At the transition-state theory on rev-vdW-DF2//r2SCAN+rVV10 level, the reaction O-H* + O-Ti(C5H5)(NMe2)2* → (O)2Ti(C5H5)(NMe2)* + HNMe2 (later ligand exchange; following O-H* + TiCp(NMe2)3 → O-Ti(C5H5)(NMe2)2* + HNMe2; the grafted Ti is bonded to one O of the surface) on a-SiO2 slab with a surface OH concentration of 4.1 per nm² (1.45 nm² cell) (remark: r2SCAN+rVV10 missed its lab check on barriers; one patch of a glass that a learned potential made) shows a common logarithm of the barrier-crossing rate coefficient in s⁻¹ at 100 °C of 9.5, a common logarithm of the barrier-crossing rate coefficient in s⁻¹ at 200 °C of 10.2, a common logarithm of the barrier-crossing rate coefficient in s⁻¹ at 300 °C of 10.6 and a common logarithm of the barrier-crossing rate coefficient in s⁻¹ at 400 °C of 10.9.